Calculated properties

Boltzmann equation in the hybrid HSE06 gives wolframite-type TaScO4 (temperature: 300) an average κL at 300 K (HSE06, BTE) of 9.67 W/(m·K), a lowest directional lattice thermal conductivity at 300 K from the Boltzmann transport equation with HSE06 of 7.01 W/(m·K), a ratio of maximum to minimum directional lattice thermal conductivity at 300 K from the Boltzmann transport equation with HSE06 of 1.72, an average phonon linewidth-to-frequency ratio at 300 K from the Boltzmann transport equation with HSE06 of 1.55 % and a coherence fraction κC/κL at 300 K (HSE06, BTE) of 4.02 %. r2SCAN+rVV10 gives Sr2CdP2 [Cmc21] a density ρ of 4.35 g/cm3, an energy relative to competing phases of -65 meV/atom and a cohesion energy of 3.56 eV/atom.